First-principles data

hydroxylated (101) face of α-cristobalite SiO2 with 4.9 OH nm⁻² present as single silanols, band of the Si-O stretch of OH bonded to Si (mixed with the motion of the slab's own bonds; bend of OH bonded to Si; 5 modes per cell) at the reacting site before the step Hf-O-H* + TiCl4 → Hf-O-TiCl3* + HCl (earlier: HfCl4 binds at O-H and loses Cl as HCl, then H2O replaces the grafted group's Cl with OH, releasing HCl (three times)), lateral cell size 1.6 nm² by r2SCAN+rVV10 (remark: not checked against measurements) → IIR per cell (E ⊥ surface) 320 km/mol